Simulation summary

Ru(0001), with a quarter layer of O in hcp hollows (2×2) versus amorphous SiO2 with 4.1 OH per nm², initial uptake of methoxo(methyl)bis(methylcyclopentadienyl)hafnium with no inhibitor, precursor at 10 Pa by transition-state theory on rev-vdW-DF2//r2SCAN+rVV10 (no better than guessing on published processes) (remark: this method missed its lab check on sticking probabilities; first steps on ideal surfaces, not a film's selectivity; one patch of a glass that a learned potential made; the limits are for a further step that takes 1 s or no time; the reference surface relaxed to a lower form; the slab has a lower form; this approach missed its lab check on selectivity) => lower limit of the log₁₀ uptake-rate ratio, O-covered Ru to SiO2, at 350 °C 0.6, upper limit of the decimal logarithm of the uptake rate on Ru covered with O relative to that on SiO2 at 350 °C 1.9